Calculated properties

With HSEsol, we obtain for Ga2AlAsSe3 (P1) a net spin moment of 0.00 μ_B/atom.
Calculations on Sc₅SbTe₄ (#87) with r2SCAN with the coupling to phonons yield a Sommerfeld constant γ from r2SCAN of 26.49 mJ/(mol K²).
With r2SCAN+U with the gap of HSE06, with independent particles, we obtain for nickel orthogermanate (#227) a k_film(248 nm) of 0.10 and a film refractive index at 248 nm of 2.53.
With r2SCAN+rVV10, we obtain for BaCaMgBi₂ (#36) a net spin moment of 0.00 μ_B/atom.
Calculations on MnIrO₄ (#65) with r2SCAN, with independent particles yield a k_film(365 nm) of 1.43 and a film refractive index at 365 nm of 1.79.
Calculations on SbSe2 (C2/m) with a calculation of effective masses (r2SCAN on HSE06's structure, without spin-orbit coupling) yield a m*_DOS,e of 0.64 m_0, a hole density-of-states effective mass of 1.13 m_0, an average hole effective mass of 0.40 m_0, a minimum energy separation to the next conduction band for states near the CBM of 0.17 eV, an electron effective mass in the lightest direction of 0.19 m_0 and an electron effective mass in the heaviest direction of 1.30 m_0.
With Boltzmann equation in PET-MAD, on a structure that the potential relaxed and DFT didn't, we obtain for CaCdSn₂As₄ (#82) (temperature: 300) a directionally averaged lattice contribution to the thermal conductivity at 300 K (MLFF + BTE) of 1.51 W/(m·K), a largest eigenvalue of the κl tensor at 300 K (MLIP + BTE) of 1.59 W/(m·K), a lowest principal lattice thermal conductivity (LTC) at 300 K from a phonon BTE calculation with a machine learning potential (MLP) of 1.35 W/(m·K), a κL anisotropy (max/min) at 300 K from the phonon BTE with an ML potential of 1.17, an orientation-averaged phonon thermal conductivity at 300 K excluding phonon-isotope scattering (BTE with MLIP force constants) of 1.52 W/(m·K) and an average fractional linewidth Γ/ω at T = 300 K from the phonon BTE with an ML potential of 2.76 %.
With r2SCAN+rVV10, we obtain for MnSn₄ (#139) a volume of 25.1 Å³/atom.
Calculations on Zr₃Rh (#121) (spin polarisation off) with r²SCAN yield a volume of 20.6 Å³/atom.
Calculations on Cs₂GeTe₃ (#12) with r2SCAN+rVV10 yield an enthalpy of formation of -0.80 eV atom⁻¹.
Calculations on the Ti₅In₄Al(111) surface (#123) with r²SCAN yield a surface energy per unit area of 1.37 J m-2.
With r²SCAN, we obtain for YInS₃ (#11) a κL along the highest-κ direction at 300 K (r2SCAN, BTE) of 2.28 W/(m·K).
Calculations on RhSi (Pnma) with r2SCAN, from the optical spectrum yield an ωp,intra of 2.52 eV. In the lab, RhSi (phase not stated) shows a plasma energy of 1.4 eV (single crystal, unscreened, approximate, optical reflectivity).
With r²SCAN, we obtain for RaTa₈O₁₄ (#55) an enthalpy of formation of -2.82 eV atom⁻¹.
Calculations on Ag₂InGaTe₄ (#82) with r²SCAN yield a volume of 32.4 Å³/atom.
With DFT-LDA, we obtain for BaBi2 (P21/m) (compare: mixture) a V0 (LDA) of 34.67 Å³/atom and an E_form calculated within the LDA of -0.726 eV atom⁻¹.